DFT results

| Compound | Space group | Functional | Remark | Result |
|---|---|---|---|---|
| SrAg2GeSe2S2 | C2 | r2SCAN | - | G 15.5 GPa; modulus of elasticity 41.4 GPa; transverse contraction ratio 0.34; ρ 5.13 g cm⁻³; bulk modulus B 38.7 GPa; elastic anisotropy index Aᵁ 0.83 |
| CsCu5Se3 | Pmma | r2SCAN | - | mean Bader atomic volume of cesium 37.1 Å³; mean Bader atomic volume of copper 12.8 Å³; mean Bader atomic volume of selenium 28.0 Å³ |
| Ag6SeS2 | C2/m | r2SCAN | elastically unstable | C44 6.6 GPa; C55 12.5 GPa; C66 0.1 GPa; C15 9.4 GPa; C25 8.2 GPa; C35 13.6 GPa |
| Cs2Pa2Se5 | Cmce | r²SCAN+rVV10 | - | mean Bader effective charge Q_B of Cs 0.77 e; mean Bader effective charge Q_B of Pa 2.04 e; mean Bader effective charge Q_B of Se -1.12 e |